Simulation summary

MACE-MPA-0 (machine-learned potential) run on WV2C [Cmcm] finished: shear modulus (Hill average) = 78.48 GPa, Young's modulus (Hill average) = 214.7 GPa, Poisson's ratio (Hill average) = 0.368, longitudinal speed of sound in a polycrystal = 5.906 km/s, transverse speed of sound in a polycrystal = 2.703 km/s, elastic Debye temperature = 401.7 K
PET-OMat-S (machine-learned potential) run on La4Ag2CdGa [R-3m] finished: shear modulus (Hill average) = 13.51 GPa, Young's modulus (Hill average) = 37.03 GPa, elastic constant C11 = 72.15 GPa, elastic constant C12 = 40.03 GPa, elastic constant C13 = 30.76 GPa, elastic constant C33 = 81.13 GPa
MACE-MPA-0+D3(BJ) (machine-learned potential) run on YAgSeTe [R-3m] finished: shear modulus (Hill average) = 12.71 GPa, Young's modulus (Hill average) = 35.40 GPa, elastic constant C11 = 70.86 GPa, elastic constant C12 = 54.47 GPa, elastic constant C13 = 42.28 GPa, elastic constant C33 = 76.08 GPa
PET-OMat-S (machine-learned potential) run on B6PN3Sb2 [P3m1] finished: shear modulus (Hill average) = 46.22 GPa, Young's modulus (Hill average) = 123.5 GPa, elastic constant C11 = 196.4 GPa, elastic constant C12 = 121.1 GPa, elastic constant C13 = 65.77 GPa, elastic constant C33 = 236.2 GPa